DFT results

compound; system; method; undoped Seebeck coefficient at 300 K on which both scattering models agree [μV/K]
cubic CaAuBi; temperature: 300; r2SCAN; -22